Formula & Space group & Case & Theory & Remark & Result \\
\hline
Ru & - & vacancy-mediated Pd diffusion on the Ru sublattice, path: the lowest for long-range travel & RPBE & - & diffusion energy barrier 2.24 eV \\
2×1 reconstruction of the clean Si(001) surface & - & reaction SiH2Cl2(g) → SiHCl2* + H* (dissociative adsorption; SiHCl2 goes to the Ge atom and H to the Si atom) at neighbouring atoms of two dimers in one row (bare Si and bare Ge), periodic surface cell, 2.36 nm² & HSE06-D3(BJ)//r²SCAN+rVV10 & not checked against measurements & reactant adsorption energy (negative if bound) -0.60 eV \\
ZnInGaO4 & R3m & Ta on Ga's site, with the pure elements as reservoirs & rev-vdW-DF2 with HSE06 band edges & not checked against measurements & formation energy ΔE$_f$ with the Fermi level at the center of the bandgap -3.65 eV; defect charge state q (E$_F$ at midgap) 2 e \\
initially bare amorphous HfO2, after replacing 0.8 O per nm² by 2 Br each & - & 1.20 nm² cell & HSE06//r²SCAN+rVV10 & one patch of a glass that a learned potential made & vacuum potential energy step change from the unmodified surface, relative to the deep-slab potential 0.54 eV \\
Pt & Fm-3m & free-standing 0.69 nm thick (110) film, 5 atomic layers & DFT-PBEsol & not checked against measurements & excess energy with respect to bulk at 0 K 0.614 eV/atom; excess energy per unit nominal surface area at 0 K 2.27 J/m^2 \\
the gas-phase ion-pair formation e⁻ + CO(OH)2 → HOCO2⁻ + H⁺ + e⁻ & - & parent molecule: carbonic acid & CCSD(T)//ωB97X-D3(BJ) & not checked against measurements & thermodynamic threshold (T = 0 K) 14.61 eV \\
GaN & - & Ga vacancy, spin magnetic moments of 3 and 2 μB in charge states 0 and -1, respectively & DD-r²SCAN & the spin is unsure; such values missed their lab check & vertical emission energy for recombination of a conduction band electron with the defect in charge state 0 1.44 eV; vertical optical transition energy for electron ionization at q = -1 2.51 eV; vertical photoluminescence energy for hole capture at charge -1 1.18 eV; Franck-Condon photoionization energy for hole release from charge 0 2.25 eV \\
gas-phase electron-impact dissociative ionization e + Ni(O)H → NiO⁺ + H + 2e & - & - & r²SCAN-D4//ωB97X-D3(BJ) & not checked against measurements; a ground state's spin is unsure & thermodynamic threshold (T = 0 K) 11.33 eV \\